Formula, Symmetry, System, Method, D(E) averaged from about 0.4 eV below to about 0.4 eV above E_F [states/eV per atom]
NbAsSe, Immm, -, r2SCAN meta-GGA, 0.565
Pb₂TiNbO₆, "P4/mmm, no. 123", "Sn atom occupying a Pb lattice site, 1 of 8 replaced", HSE12, 0.224
Ba₃Pt₇Pd₂, "C2/m, no. 12", "neutral interstitial Ba, cell size N_atoms = 36", MVS, 0.460
AgCu₆In, "P6̄m2, no. 187", "neutral O interstitial, cell size N_atoms = 24", BEEF-vdW, 0.267
Hf5FeSb2, C2/c, "Zn substituting for Fe, 1 in 4", DFT-LDA, 0.935
Sr₃Mg₂In₉, "C2/m, no. 12", "neutral B interstitial, cell size N_atoms = 28", r2SCAN meta-GGA, 0.328
CaY2SnN, P4/mmm, "neutral N interstitial, 30-atom cell", r2SCAN meta-GGA, 0.350
tantalum (Ta), "Im3̄m, no. 229", -, SOGGA, 1.264